Calculated properties

formula  space group  functional  computed band gap [eV]
AlMgGdO4  Pmc2_1  HSE06 hybrid DFT  4.52